Simulation summary

Mn3FePd4 (P2/m) / DFT-r2SCAN / net magnetic moment: 2.11 μB per atom